{"compound": "Cl-decorated O vacancy near the interface of amorphous Al2O3 on amorphous InGaZnO4", "system": "d_int = 0.4 Å (in a-Al2O3, from interface #2)", "method": "r2SCAN", "remark": "one site in one model; not checked against measurements", "chlorine binding energy (positive when bound, relative to the free atom) for a charge-conserving reaction at q = +1 [eV]": 3.16}